Computed values

According to optB88-vdW//r2SCAN+rVV10, the reaction C8H17S* + H2O → OctSH + OH* at a full inhibitor layer of 1-octanethiol (bound by OctSH → C8H17S* + ½ H2; 6.1 per nm²) on clean W(110) (1.48 nm² cell) (remark: r2SCAN+rVV10 missed its lab check on layers' densities and losses; a higher saddle may lie on the way; other bonds change too) has a largest barrier from any local minimum along the path of 0.71 eV.
At the RPBE//r2SCAN+rVV10 level, the reaction MoO2(acac)2 → C10H13MoO6* + H* (by C-H scission, on the surface's metal atoms; MoO2(acac)2 = bis(acetylacetonato)dioxomolybdenum) on clean distorted cubic-phase TaN(100) (1.54 nm² cell) (remark: r2SCAN+rVV10 missed its lab check on barriers; crowded by its periodic images; its electronic state is in doubt; other bonds change too; the ideal slab's distortion is peculiar to this cell) shows a largest barrier from any local minimum along the path of 0.76 eV.